Computed values

Q: What does r²SCAN on HSE06 geometries give for the Li-Mn pair (Li_Ga–Mn_Ga) in wurtzite GaN (charge 0, spin 1, about Cs symmetry, nucleus: Mn with 4 N at 1.71 to 1.84 Å, part of the defect and with the most spin) (remark: not checked against measurements; the sign means little, as η is near 1)?
A: The nuclear quadrupole coupling constant of ⁵⁵Mn is 15.3 MHz.

Q: What does DD-PBE0 on HSE06 geometries give for Mn replacing Hf in hafnon (HfSiO4) (charge 0, spin 3/2, about C2v symmetry, nucleus: Mn with 6 O at 1.91 to 2.11 Å, part of the defect and with the most spin) (remark: not checked against measurements)?
A: The nuclear quadrupole coupling constant of ⁵⁵Mn is -32.3 MHz.

Q: What does DD-PBE0 on HSE06 geometries give for a substitutional Mn atom in cubic diamond (C) (charge 0, spin 1/2, about D2d symmetry, nucleus: Mn with 12 C at 1.76 to 2.57 Å, part of the defect and with the most spin) (remark: not checked against measurements)?
A: The nuclear quadrupole coupling constant of ⁵⁵Mn is 79.8 MHz.